Computed values

formula & symmetry & case & method & result \\
\hline
LuMgZn2 & Fm-3m & - & DFT (r2SCAN) & ρ(300 K) for 8 nm × 8 nm wire from r2SCAN 19.3 μΩ-cm \\
Sc3Re2Ge3 & P63/mcm & - & DFT (r2SCAN) & slope of wavenumber versus pressure for the highest mode at the Brillouin zone centre 3.52 cm⁻¹ per GPa; Grüneisen parameter γ of the highest Γ-point mode 1.67; pressure-induced shift rate of the highest-frequency Raman peak 3.29 cm⁻¹ per GPa; min. mode Gruneisen parameter at Γ (wavenumbers over 50 cm⁻¹) 0.97; B (hydrostatic compression) 153 GPa; frequency of the highest optical mode at q = 0 neglecting LO–TO splitting 322 cm^-1 \\
NiAs-type TiSe & P63/mmc & (10-10) surface & r2SCAN+D4 & specific surface energy 1.00 J/m2 \\
NiAsTe & P213 & - & DFT (r2SCAN) & G 58 GPa; E 145 GPa \\
NF3 & P-3 & - & BSE on r2SCAN & F K-edge XLD 3.18 Mb; Bethe-Salpeter exciton binding energy Eb of the first F 1s absorption peak 8.9 eV \\
BeNb2SiO8 & I-4m2 & temperature: 300 & Boltzmann equation in r2SCAN & κl,avg (300 K, phonon BTE, r2SCAN) 10.13 W/m-K; κ_lat along the lowest-conductivity axis (T = 300 K, r²SCAN) 8.50 W/m-K; κph anisotropy ratio (max/min, 300 K, r2SCAN-BTE) 1.30; mean ratio of phonon line width to phonon frequency at 300 K (DFT-BTE, r2SCAN) 1.83 %; fractional contribution of intermode tunnelling to κph at T = 300 K from the phonon Boltzmann equation in r2SCAN 5.40 % \\
Mn3Co2Ni(0001) slab & P-3m1 & - & DFT (r2SCAN) & specific surface energy 2.57 J/m2 \\
MgNiMnF6 & P-421m & (103) surface & r2SCAN+U & specific surface energy 0.77 J/m2 \\
ordered Hg0.2Cd0.8O & I4/m & - & DFT (r2SCAN) & V/N 13.3 Å^3/atom \\
Pb7Sb2F20 & C2/m & - & DFT (r2SCAN) & optical permittivity ε_opt 3.18 \\
KP3 & P1 & no spin & DFT (r2SCAN) & E_form -0.42 eV atom⁻¹ \\
LiPaO3 & R-3c & - & DFT (r2SCAN) & V/N 13.2 Å^3/atom \\